Simulation summary

crystal, case, theory, remark, "energy of the transition state less that on the clean surface, both relative to the gas [eV]"
"AlI₃* → AlI₂* + I* on Ti-precovered, Al-terminated Al₃Ti(110) (17.9 Ti/nm²)", slab cell with a surface area of 1.4 nm², RPBE//rev-vdW-DF2, the surface itself rearranges; the program warned about an electronic state; the saddle is mainly another motion than the bond's breaking; the clean surface's value is doubtful; further bonds break past the saddle; it binds differently on the clean surface, -1.58